First-principles data

compound  symmetry  system  theory  remark  result  experiment
GeHgO6Te  No. 149  -  DFT-r2SCAN  -  lattice thermal conductivity along the a axis at 300 K from the Boltzmann transport equation with r2SCAN 7.69 W/m-K; BTE-calculated b-direction phonon thermal conductivity κph at 300 K in r2SCAN 7.69 W/m-K; c-axis κ_lat at 300 K from first-principles Boltzmann transport (r²SCAN) 3.42 W/m-K; Λ at κ_cum/κL = 0.5 (r2SCAN phonon BTE, 300 K) 13.4 nm; directionally averaged lattice thermal conductivity κl at 300 K for a monoisotopic composition (Peierls–Boltzmann equation, r2SCAN) 6.36 W/m-K; relative weight of four-phonon processes in the scattering of heat-conducting phonons at 300 K (r2SCAN Boltzmann transport) 8.0 %  -
FLaPo  No. 194  -  DFT-HSE06  -  calculated Eg (direct) 1.29 eV  -
Co5MoTi6  No. 71  -  Meep, on r2SCAN  -  dense-line contrast of the mask 91.9 %; mask ΔBF between two pitches 14.5 nm  -
Mg3O5Si  No. 186  -  DFT-r2SCAN  -  density 3.13 g/cm3; E_compound − E_competing phases 143 meV atom⁻¹; E_coh 5.58 eV atom⁻¹  -
Nb5N6  P63/mcm  (11-21) surface  DFT-r2SCAN  -  surface energy 2.27 J/m²  -
O4Pb2Ti  No. 135  -  DFT-HSE06  -  calculated band gap Eg 2.64 eV  -
CuGaS4Zn2  No. 82  -  r2SCAN, of the electrons alone, at long wavelengths  -  birefringence Δn 0.030; refraction index 2.502  -
Mo3O8Sr2  No. 186  (10-12) face  r2SCAN+U  may be polar  surface energy 1.12 J/m²  -
SrScPt  P4/nmm  -  r2SCAN, from the optical spectrum  -  free-carrier plasma energy 2.88 eV  -
CaGa2S4  No. 66  -  DFT-r2SCAN  without LO-TO splitting  highest phonon wavenumber at q = 0 (without LO–TO splitting) 414 cm^-1  -
Al3GaN4  No. 31  -  DFT-r2SCAN  -  V/N 10.7 Å3/atom  -
Na3PaO4  I4/mmm  -  DFT-HSE06  -  net magnetic moment μ 0.00 μB/atom  -
AgInS4Sn  No. 74  (211) face  DFT-r2SCAN  -  surface energy 0.46 J/m²  -
LaOS  No. 64  -  r2SCAN+rVV10  -  density 5.35 g/cm3; E_compound − E_competing phases -1 meV atom⁻¹; E_coh 6.33 eV atom⁻¹  -
Ba3O5Ti  No. 140  -  r2SCAN0  -  formation energy from the elements -3.20 eV atom⁻¹  -
ThTl3  No. 221  (110) face  DFT-r2SCAN  -  surface energy 0.87 J/m²  -
CMo2  No. 162  -  phonons alone in r2SCAN, at 300 K  -  electron MFP at 300 K (r²SCAN, incl. SOC correction if any) 2.3 nm; phonon contribution to the electrical resistivity at 300 K 48.68 μΩ-cm  CMo2 (hexagonal, P63/mmc): resistivity = 57 μΩ cm
TlAg(SeO4)2  C2/m  -  DFT-HSE06  -  net magnetic moment μ 0.00 μB/atom  -
Ag2Ga2S3Te  No. 5  -  DFT-r2SCAN  -  shear modulus μ 18 GPa; elastic modulus 50 GPa  -
PaPt2Al  Fm-3m  -  r2SCAN, for the best-conducting or the mean polarisation  above a zero of ε1 at 2.89 eV that is too damped to count  lowest plasmon energy (best-conducting or mean polarization) 14.32 eV  -
Fe3IrNb2  No. 194  -  DFT-r2SCAN  -  net magnetic moment μ 0.00 μB/atom  -
MAX-phase GaNTi2  -  (10-11) face  DFT-r2SCAN  -  surface energy 2.01 J/m²  -
cubic GeTe  No. 225  -  r2SCAN+rVV10  -  density 6.33 g/cm3; E_coh 3.30 eV atom⁻¹  density = 6.19 g/cm³ (β, cubic); GeTe (R3m): cohesive energy = 589 kJ/mol (heats of formation)
Ba3LiNb3O21Zr5  No. 36  -  DFT-r2SCAN  -  density 5.31 g/cm3; E_compound − E_competing phases 49 meV atom⁻¹; E_coh 6.84 eV atom⁻¹  -